Formula, Space group, Functional, Result
Mg5TaIr6, Immm, r2SCAN meta-GGA, unscreened Drude plasma energy 5.50 eV; minimum unscreened ħω_p over polarizations 4.82 eV; first (lowest) plasmon energy 19.35 eV; plasmonic quality factor −ε1/ε2 at 633 nm 0.02; total solar absorptance of an opaque surface 39 %; visible light transmission (VLT) through a 10 nm film 25 %
Mg6Au5, #71, r2SCAN meta-GGA, reflectivity at 450 nm 81 %; reflectivity at 550 nm 81 %; reflectivity at 633 nm 80 %; reflectivity at 650 nm 81 %
KCuTiBr6, #5, r2SCAN+rVV10, hole effective mass along the b axis 1.1 mₑ; hole effective mass along a 8.6 mₑ
Sr2InAl3, Cm, r2SCAN meta-GGA, electric field gradient Vzz at In 3.60 ×10²¹ V/m²; EFG asymmetry (In) 0.38; magnitude of the In quadrupole coupling constant 67.2 MHz; highest-frequency In NQR line 11.1 MHz
Ra3Nb2S7, I4/mmm, r2SCAN+rVV10, ΔHf -1.83 eV atom⁻¹
VNi4Pt, #216, r2SCAN meta-GGA, interband contribution to ε2 at 0.5 eV 105; interband contribution to ε2 at 0.75 eV 133; interband contribution to ε2 at 1 eV 97; interband contribution to ε2 at 1.25 eV 60; interband contribution to ε2 at 1.5 eV 46; interband contribution to ε2 at 2 eV 32
TmOs2Si2, #139, r2SCAN meta-GGA, density of states at the Fermi level with spin-orbit coupling 0.54 per eV per atom
Ba8RhPt2Sb, #10, r2SCAN meta-GGA, mean net atomic charge of Ba from Bader analysis 0.96 e; mean net atomic charge of Rh from Bader analysis -1.91 e; mean net atomic charge of Pt from Bader analysis -1.92 e; mean net atomic charge of Sb from Bader analysis -1.93 e